Calculated properties

baddeleyite-type hafnium(IV) oxide, Mg–S defect pair (Mg_Hf–S_O), charge +1, spin 1/2, on the O site with 3 Hf at a mean 2.08 Å, about C1 symmetry, nucleus: Hf with 7 O at 2.02 to 2.25 Å and 1 S at 3.15 Å, 3.15 Å from the atom with the most spin by HSE06 (remark: this charge is never the stable one; the isotropic part lacks core polarization) => A_iso(¹⁷⁷Hf) 12.4 MHz, axial part (A∥ − A_iso)/2 of the ¹⁷⁷Hf hyperfine tensor 1.30 MHz